Simulation summary

According to DFT-r2SCAN, the titanium hydride Ti₈H₉ (Fm3̄m, #225) has a magnetization M of 0.0 Bohr magnetons per atom.
According to r2SCAN+U, the strontium manganese molybdenum oxide Sr₂MnMoO₆ (P2₁/c, #14) has a magnetization M of 0.0 Bohr magnetons per atom.